Computed values

| Compound | System | Functional | Remark | Result |
|---|---|---|---|---|
| gas-phase dissociative electron attachment e⁻ + GaMe(OAc) → GaMe + OAc⁻ | - | B2GP-PLYP-D3(BJ)//ωB97X-D3(BJ) | not checked against measurements | minimum energy thermochemically required for the reaction at 0 K -0.04 eV |
| densified vitreous SiO2 | one Xe atom, at one cell's limiting aperture, a ring window of 9 Si and 9 O atoms, centered 1.64 Å from the closest atom of the undeformed glass, nearest contact Xe–O 2.68 Å | PBE0-D3(BJ) on r2SCAN+rVV10 geometries | not checked against measurements; the glass is a bond-switching model | permeation barrier (highest point on the lowest-barrier path through the glass, relative to the free gas) 4.43 eV; bottleneck energy of the easiest diffusion path through the glass, relative to the most stable site 3.66 eV |
| amorphous In-Ga-Zn oxide (In:Ga:Zn = 1:1:2) | O atom (bonded to 2 In and 2 Zn; 3.20 Å from the defect) at interstitial H (charge +1; as a hydroxyl; nearest metals Zn at 2.5 Å, Zn at 2.6 Å, Zn at 2.6 Å, Zn at 2.9 Å and Zn at 3.0 Å) | DFT-r2SCAN | not checked against measurements; a learned potential made the glass; includes a lasting rearrangement of the glass; without the cell's charged background, about 0.2 eV higher per unit of positive charge; with the core hole its sign may differ | ΔEB(O 1s, initial state) with respect to the pristine-film O average 0.07 eV; defect-induced initial-state shift in the O 1s binding energy of the same atom -0.12 eV |
| anatase-type TiO2 containing 1 oxygen vacancy and 2 Ti-site Y for every 16 formula units | lowest-energy config. found, stress = 0, SG P1, ideal anatase axes, a ≤ b, single domain, const. strain, T = 0 K | r2SCAN+rVV10 with PBEsol's Born charges and ε∞ | this method missed its lab check; the anatase cell is probably only metastable; functionals disagree on whether it's polar; the cell is polar, so this may be a frozen ferroelectric's response | minimum principal static relative permittivity 23.3; intermediate principal static relative permittivity 46.2; static dielectric constant κ along the highest-permittivity principal axis 54.1 |
| reaction Al(acac)(CH3)2* → Al(acac)(CH3)* + CH3* on Al/Rh-terminated RhAl(110) | acac: acetylacetonate | RPBE//rev-vdW-DF2 | the saddle has no imaginary mode on a rigid slab; an earlier saddle may be higher; the reactant is unbound in this method, so this means little | activation energy from the adsorbed reactant 0.25 eV |
| gas-phase reaction cyclo[CHCHCHCHCHCHCHCH] → cyclo[CCHCHCCHCHCHCH] + H2 | - | PBE0-D3(BJ) | - | imaginary-mode wavenumber at the first-order saddle point, sign dropped 1274 cm^-1; r(C···H) of the scissile bond in the transition structure 1.583 angstrom; H···H distance in the TS, forming bond 0.936 angstrom |
| an interstitial O2 molecule in amorphous In-Ga-Zn oxide (In:Ga:Zn = 3:1:2) | at a site beside a void where it rests at charge 0 as a triplet O2 molecule, with O bonded to no metal, and O bonded to no metal | HISS | a learned potential made the glass; not checked against measurements, and a related check on crystals missed; one site in one model; includes a lasting rearrangement of the glass | defect correlation energy U_eff 1.13 eV |
| cubic TiSrO3 | magnesium at the titanium position (MgTi) | DFT-r2SCAN | - | d_min(Mg–O), q = 0 1.93 angstrom; Mg displacement from the ideal lattice site, charge state 0 0.21 angstrom; d_min(Mg–O), q = -2 2.02 angstrom; Mg displacement from the ideal lattice site, charge state -2 0.00 angstrom |
| amorphous InGaZnO_x (In/Ga/Zn molar ratio 2/3/1) | O atom (bonded to 1 In and 2 Ga; 3.41 Å from the defect) at interstitial H (charge -1; as a hydroxyl; nearest metals Ga at 2.5 Å, Ga at 2.7 Å, In at 2.8 Å, In at 3.0 Å and Ga at 3.2 Å) | DFT-r2SCAN | not checked against measurements; a learned potential made the glass; it may ionize in a larger cell; metals trap two of the electrons, and in HSE06 such forms are almost never as stable as charge +1; without the cell's charged background, about 0.2 eV higher per unit of positive charge; with the core hole its sign may differ | ΔEB(O 1s, initial state) with respect to the pristine-film O average -0.09 eV; defect-induced initial-state shift in the O 1s binding energy of the same atom -0.19 eV |
| the CsCl-type RuAl(110) / 3.2 N atoms per nm² / CsCl-type RuAl(110) junction | listed from the bottom up, close-packed rows parallel | RPBE | the same calculation in r2SCAN missed its lab check; an idealized interface; a lower structure may exist | W_sep at the weakest cut 3.38 J m⁻² |
| gas-phase ion-pair formation e⁻ + In(MeCp)Me2 → InMe2⁺ + MeCp⁻ + e⁻ | - | B2GP-PLYP-D3(BJ)//ωB97X-D3(BJ) | not checked against measurements | minimum energy thermochemically required for the reaction at 0 K 6.75 eV |
| anatase TiO2 | bismuth at the titanium position (BiTi), charge state +1 | DFT-r2SCAN | such values missed their lab check | initial-state contribution to the O 1s XPS binding-energy shift from the pristine crystal, averaged over 4 atoms 2.0 Å from the defect centre 0.34 eV; initial-state contribution to the O 1s XPS binding-energy shift from the pristine crystal, averaged over 2 atoms 2.1 Å from the defect centre 0.30 eV; initial-state O 1s BE shift vs. pristine bulk (one atom, 3.9 Å from defect center) 0.08 eV; initial-state contribution to the O 1s XPS binding-energy shift from the pristine crystal, averaged over 2 atoms 4.8 Å from the defect centre 0.15 eV |